Simulation summary

| Formula | System | Theory | Remark | Result |
|---|---|---|---|---|
| amorphous SiO2 surface with an OH density of 4.1 nm⁻² | reaction O-H* + Mo(MeCp)(CO)2(NO) → O-Mo(CO)2(NO)* + MeCpH (Mo(MeCp)(CO)2(NO) = dicarbonyl(methylcyclopentadienyl)(nitrosyl)molybdenum) at a full inhibitor layer of bis(dimethylamino)dimethylsilane (bound by SiMe2(NMe2)2 + H* → SiC4H12N* + C2H7N; 2.1 per nm²), lateral cell area 1.45 nm², under 10 Pa of gas | transition-state theory on rev-vdW-DF2//r2SCAN+rVV10 | not checked against measurements; from a constrained structure, not a true saddle; one patch of a glass that a learned potential made; the slab has a lower form; with estimated vibrations | Ea(from adsorbed state, 250 °C) in the Arrhenius rate law 1.98 eV; log10 of the first-order rate constant for reaction of the adsorbed species, in s⁻¹, at 250 °C -6.3; log10 of the reverse rate constant in s⁻¹ at 250 °C 3.4; log10 of the reactive uptake coefficient at 250 °C -18.4 |
| amorphous HfO2 surface with an OH density of 6.7 nm⁻² | reaction [C6H6N]* + LaCp3 → C5H5* + [C6H6N]La(C5H5)2 (LaCp3 = tris(cyclopentadienyl)lanthanum) at a full inhibitor layer of aniline (bound by aniline + OH* → C6H6N* + H2O; 4.2 per nm²), lateral cell area 1.19 nm², under 10 Pa of gas | transition-state theory on optB88-vdW//r2SCAN+rVV10 | not checked against measurements; from a constrained structure, not a true saddle; one patch of a glass that a learned potential made; the constraint may raise the top; with estimated vibrations | Ea(from adsorbed state, 250 °C) in the Arrhenius rate law 2.20 eV; log10 of the first-order rate constant for reaction of the adsorbed species, in s⁻¹, at 250 °C -9.7; log10 of the reverse rate constant in s⁻¹ at 250 °C 3.3; log10 of the reactive uptake coefficient at 250 °C -17.7 |
| clean (100) surface of TiN | reaction Ru(chd)(CO)3 → Ru(chd)(CO)2* + CO* (Ru(chd)(CO)3 = tricarbonyl(1,3-cyclohexadiene)ruthenium) at a full inhibitor layer of ethanol (bound by EtOH → C2H5O* + ½ H2; 6.7 per nm²), less one molecule per cell,, lateral cell area 1.78 nm², under 10 Pa of gas | transition-state theory on r2SCAN+rVV10 | not checked against measurements; an unconfirmed saddle; with estimated vibrations | Ea(from adsorbed state, 250 °C) in the Arrhenius rate law 1.51 eV; log10 of the attempt frequency for reaction from the adsorbed state in s⁻¹ at 250 °C 11.3; log10 of the first-order rate constant for reaction of the adsorbed species, in s⁻¹, at 250 °C -3.2; log10 of the reverse rate constant in s⁻¹ at 250 °C 9.6; log10 of the forward rate per site in s⁻¹ at 250 °C, ignoring the reverse reaction -11.3 |
| W(110) with a (2×1) array of threefold-coordinated O adatoms at a coverage of 0.5 ML | reaction Ru(EtCp)2 → C14H17Ru* + H* (by C-H scission, on the surface's metal atoms; Ru(EtCp)2 = bis(ethylcyclopentadienyl)ruthenium) at a full inhibitor layer of aniline (bound by aniline → C6H6N* + ½ H2; 3.5 per nm²), lateral cell area 1.70 nm², under 10 Pa of gas | transition-state theory on rev-vdW-DF2//r2SCAN+rVV10 | not checked against measurements; an unconfirmed saddle; the inhibitors move aside, over an unknown barrier; with estimated vibrations | Ea(from adsorbed state, 250 °C) in the Arrhenius rate law 2.44 eV; log10 of the first-order rate constant for reaction of the adsorbed species, in s⁻¹, at 250 °C -10.1; log10 of the reverse rate constant in s⁻¹ at 250 °C 11.3; log10 of the reactive uptake coefficient at 250 °C -25.1 |
| bare Cu(111) | reaction [C4H9S]* + Ru(EtCp)(NC4H4) → EtCp* + [C4H9S]Ru(NC4H4) (Ru(EtCp)(NC4H4) = (ethylcyclopentadienyl)(pyrrolyl)ruthenium) at a full inhibitor layer of butanethiol (bound by BuSH → C4H9S* + ½ H2; 6.1 per nm²), less one molecule per cell,, 1.48 nm² cell, gas at 10 Pa | transition-state theory on rev-vdW-DF2//r2SCAN+rVV10 | not checked against measurements; an inhibitor lifts off the surface, over an unknown barrier; an unconfirmed saddle; includes a rearrangement of the surface; the top may be a constrained point on the way into the layer; with estimated vibrations | Ea(from adsorbed state, 250 °C) in the Arrhenius rate law 2.44 eV; log10 of the first-order rate constant for reaction of the adsorbed species, in s⁻¹, at 250 °C -9.8; log10 of the reactive uptake coefficient at 250 °C -25.4 |